DFT results

crystal  case  functional  remark  solution energy E_sol (gas-phase reference, negative = bound) [eV]
amorphous phase of Al₂SiO₅  one Kr atom, at one cell's lowest site, centred 2.55 Å from the nearest atom of the undisturbed glass, closest contact Kr to O 2.78 Å  r²SCAN on r²SCAN+rVV10 geometries  not checked against measurements; a learned potential made the glass  0.71